Computed values

formula & symmetry & system & method & remark & result \\
\hline
BPC₂ & - & (110)-oriented film, about 11 Å thick ({112} on the underlying tetragonal axes) & DFT-LDA & - & electron affinity 4.82 eV \\
KInS2 & R-3m & (11-20) surface, 7.9 Å film & GGA-PBE & - & surface energy 0.14 J/m² \\
ordered In₀.₃₇₅Ga₀.₆₂₅Te₀.₃₇₅Se₀.₆₂₅ & No. 156 & neutral In(Ga) defect (site 2 of 5), 48-atom cell, from the pure elements & r2SCAN+rVV10 & doubtful: it includes the strain energy of another functional's geometry & defect formation energy -0.08 eV \\
ordered AlSe₀.₇₅S₀.₂₅ & No. 156 & Fe(Al) defect (site 2 of 4), 1 in 16 & vdW-DF-cx & - & largest spin moment on one atom 2.912 μB \\
PdCo2Si6 & P-3m1 & (10-10) surface, 13.1 Å film & r2SCAN meta-GGA & - & mean distance to the nearest neighbour 2.281 Å; distance between the film's outermost nuclei 11.98 Å; shortest distance between two atoms 2.204 Å \\
PtCuAl₄ & No. 97 & (1 0 0) surface, 12.2 Å film & GGA-PBEsol & - & surface energy 1.56 J/m² \\
WV₃O₈ & No. 47 & - & MACE-MPA-0 (machine-learned potential) & doubtful: it relaxed to a cell whose proportions differ from the given one's by over 8% & volume 11.0 Å³ per atom \\
MnVO₄ & No. 31 & neutral v(Mn) defect, 24-atom cell & GGA-PBE & - & density of states within about 0.4 eV of the Fermi level 0.254 states/eV per atom; spin polarisation near the Fermi level 47.00 %; net spin moment of the cell 8.999 μB; largest spin moment on one atom 2.297 μB \\